Computed values

PET-OMat-S (machine-learned potential) predicts that Sc₄Ir₃Pd (space group Cmmm, no. 65) has an enthalpy of formation of -0.99 eV atom⁻¹.
BEEF-vdW gives CSe₂ (space group Pnma, no. 62) an enthalpy of formation of 0.55 eV atom⁻¹.
r²SCAN+rVV10 predicts that Ca2Ni3Ga (space group R-3m) has an enthalpy of formation of -0.27 eV atom⁻¹.
GGA-PBEsol predicts that CaZnTi₄O₈ (space group Amm2, no. 38) has an enthalpy of formation of -2.78 eV atom⁻¹.
GGA-PBEsol predicts that TaW₂Ti₄Cr₂ (space group C2/m, no. 12) has an enthalpy of formation of 0.05 eV atom⁻¹.
OFR2 gives LaTiAgN (space group Cmcm) (remark: doubtful: it includes the strain energy of another functional's geometry) an enthalpy of formation of -1.03 eV atom⁻¹.
GGA-PBEsol predicts that ordered Hf₀.₆Ti₀.₄O₂ (space group R3̄m, no. 166) has an enthalpy of formation of -3.28 eV atom⁻¹.
r²SCAN gives ordered Y₂Sn₂.₅Ge₀.₅ (space group C2/m, no. 12) an enthalpy of formation of -0.70 eV atom⁻¹.